Calculated properties

crystal & system & method & remark & Gibbs energy change on reaction at 700 K and 1 bar [kJ mol⁻¹] \\
\hline
gas-phase reaction Os(CO)4 → Os(CO)3 + CO & - & ωB97M-V//PBE0-D3(BJ) & this method missed its lab check & 80 \\
the gas-phase reaction Mo(Me-amd)3 + H2 → MoH(Me-amd)2 + HMe-amd & Me-amd: N,N'-dimethylacetamidinato & ωB97M-V//PBE0-D3(BJ) & not checked against measurements & 75 \\